Within r2SCAN-D4//ωB97X-D3(BJ), the gas-phase addition MoO2Cl2 + BCl3 → MoO(BCl2O)Cl3 (remark: not checked against measurements; part of the path wasn't followed, so the barrier may be higher) is found to have a transition-state enthalpy at 298 K (relative to the separated reactants, singlet path) of -5.8 kJ/mol.